Calculated properties

According to r²SCAN+rVV10, BaGeTeO₆ (P6̄c2) has a shear modulus of 49 GPa and a Young's modulus of 127 GPa. According to r²SCAN+rVV10, Ca₄InO₅ (I4/m) has a shear modulus of 68 GPa and a Young's modulus of 172 GPa. According to r2SCAN, pyrochlore Y₂Ru₂O₇ has a shear modulus of 97 GPa and a Young's modulus of 251 GPa. According to r2SCAN, Ce2Ir3Al9 (Cmcm) has a shear modulus of 92 GPa and a Young's modulus of 223 GPa. According to r²SCAN+rVV10, CuAl₃As₂Se₂ (P4̄m2) has a shear modulus of 37 GPa and a Young's modulus of 94 GPa. At the r2SCAN level, LaPdCuSi₂ (I4̄m2) shows a shear modulus of 65 GPa and a Young's modulus of 166 GPa. At the r2SCAN level, defect chalcopyrite HgGa₂Te₄ shows a shear modulus of 18 GPa and a Young's modulus of 45 GPa. At the r2SCAN level, Y₃ScO₆ (R3̄) shows a shear modulus of 68 GPa and a Young's modulus of 179 GPa. At the r²SCAN+rVV10 level, RbSb5S8 (Cm) shows a shear modulus of 11 GPa and a Young's modulus of 28 GPa. At the r²SCAN+U level, Li3Mn3Ti2O10 (P-1) shows a shear modulus of 66 GPa and a Young's modulus of 165 GPa. According to r2SCAN, MnPd4Au3 (I4/mmm) has a shear modulus of 45 GPa and a Young's modulus of 124 GPa. At the r²SCAN+U level, Fe₄Ti₂O₉ (P1) shows a shear modulus of 72 GPa and a Young's modulus of 191 GPa. At the r2SCAN level, SrAgP (P6₃/mmc) shows a shear modulus of 39 GPa and a Young's modulus of 98 GPa. According to r2SCAN, ZnInPS (R3m) has a shear modulus of 32 GPa and a Young's modulus of 84 GPa. According to r2SCAN, MgAu₃ (Pm3̄m) has a shear modulus of 26 GPa and a Young's modulus of 74 GPa. According to r2SCAN, MnGa2 (P-1) has a shear modulus of 26 GPa and a Young's modulus of 70 GPa. At the r2SCAN level, La3Bi2Se (P-3m1) shows a shear modulus of 32 GPa and a Young's modulus of 81 GPa. At the r2SCAN level, InSn4Te5 (R-3m) shows a shear modulus of 23 GPa and a Young's modulus of 59 GPa. According to r²SCAN+rVV10, TiV₂O₄ (Cmmm) has a shear modulus of 85 GPa and a Young's modulus of 212 GPa. According to r2SCAN, MnFe₂Ga₃ (C2/m) has a shear modulus of 64 GPa and a Young's modulus of 164 GPa. According to r2SCAN, Zr₆Ti₁₂O (R3̄m) has a shear modulus of 44 GPa and a Young's modulus of 116 GPa. According to r²SCAN+rVV10, KLaTe₂ (R3̄m) has a shear modulus of 17 GPa and a Young's modulus of 43 GPa. At the r2SCAN level, Th7Ir3 (P63mc) shows a shear modulus of 28 GPa and a Young's modulus of 74 GPa. According to r2SCAN, Cu4HgIn (F-43m) has a shear modulus of 29 GPa and a Young's modulus of 81 GPa.